DFT results

compound	theory	remark	site-exchange rate per path with a top-layer atom, 25 °C [s⁻¹]	site-exchange rate per path with a top-layer atom, 100 °C [s⁻¹]	site-exchange rate per path with a top-layer atom, 250 °C [s⁻¹]	site-exchange rate per path with a top-layer atom, 400 °C [s⁻¹]
single Cu adatom on a (1×1) Co bilayer on Cu(100)	transition-state theory on PBEsol	not checked against measurements; the added element's arrangement is assumed; the prefactor is assumed, and may be tenfold off	1.7e-05	0.049	440	69000
Co adatom on Mo(100)	transition-state theory on r2SCAN+rVV10 with PBEsol's prefactor	this method missed its lab check on barriers; functionals disagree on its spin; the slab's magnetism may be an artefact; the prefactor is assumed, and may be tenfold off	1.2e-08	0.00016	7.6	3000